Calculated properties

Q: What does r2SCAN+rVV10 with HSE06 band edges give for La(Zn) in tetragonal ordered Mg0.5Zn0.5Se [P-4m2] (ordered alloy, under the most favorable growth conditions for the defect, Δμ_La = -3.4 eV and Δμ_Zn = -0.01 eV relative to the elemental phases) (remark: not converged with the cell's size; not checked against measurements)?
A: The ΔEf(q = +1) with the Fermi energy at the VBM is -0.16 eV, the ΔEf(q = -1) with the Fermi energy at the VBM is 5.81 eV and the formation energy for EF in the middle of the band gap is 1.31 eV.

Task: estimate the r2SCAN+rVV10 with HSE06 band edges result for As(Se) in rock-salt PbSe (under the most favourable growth conditions for the dopant, Δμ_As = 0 eV and Δμ_Se = -1.16 eV relative to the elemental phases) (remark: not checked against measurements).
Answer: ΔEf(q = -1) with the Fermi energy at the VBM 0.53 eV and formation energy for EF in the middle of the band gap 0.17 eV

Q: What does r2SCAN with HSE06 band edges give for Pb(Zr) in ordered Hf0.5Zr0.5O2 [P21] (ordered alloy, under the most favorable growth conditions for the defect, Δμ_Pb = -1.39 eV and Δμ_Zr = -9.04 eV relative to the elemental phases) (remark: not checked against measurements)?
A: The ΔEf(q = 0) with the Fermi energy at the VBM is 0.99 eV, the ΔEf(q = -1) with the Fermi energy at the VBM is 4.07 eV, the ΔEf(q = -2) with the Fermi energy at the VBM is 6.91 eV and the formation energy for EF in the middle of the band gap is 0.99 eV.

Q: What does HSE06 give for Pt(Al) in monoclinic ordered Sc0.125Al0.875N [Cm] (atomically ordered alloy, substitution at the 2a Wyckoff site, 4 neighbouring N atoms, average site–N distance 1.91 Å, atoms exchanged with the pure elements) (remark: a hybrid suits this metal reservoir poorly; not checked against measurements)?
A: The ΔEf(q = -2) with the Fermi energy at the VBM is 13.04 eV and the ΔEf(q = -3) with the Fermi energy at the VBM is 17.02 eV.

Task: estimate the r2SCAN with HSE06 band edges + a polaron self-interaction correction result for Ag on Mg's site in MgZn7Se8 [F-43m] (an ordered alloy, in the growth that favours it most, with chemical potentials relative to the elements of -0.18 eV for Ag and -2.9 eV for Mg) (remark: not checked against measurements).
Answer: ΔEf(q = 0) with the Fermi energy at the VBM 0.71 eV

Q: What does r2SCAN+rVV10 with HSE06 band edges give for Pd(i) in 3R-MoS2 [R3m] (at the chemical-potential limit giving the lowest formation energy, Δμ(Pd) = -0.01 eV (elemental reference)) (remark: not converged with the cell's size; a lower state may be missing; not checked against measurements)?
A: The ΔEf(q = +1) with the Fermi energy at the VBM is 1.34 eV.

Q: What does r2SCAN with HSE06 band edges give for Bi(Si) in orthorhombic Si2CN4 [Aea2] (at chemical potentials of 0 eV (Bi) and -2.98 eV (Si) with respect to the elemental reference phases) (remark: the host itself is unstable; the chemical potentials are unsure; not converged with the cell's size; not checked against measurements)?
A: The ΔEf(q = +1) with the Fermi energy at the VBM is 2.89 eV, the ΔEf(q = -1) with the Fermi energy at the VBM is 4.93 eV, the ΔEf(q = -2) with the Fermi energy at the VBM is 10.05 eV and the formation energy for EF in the middle of the band gap is 2.05 eV.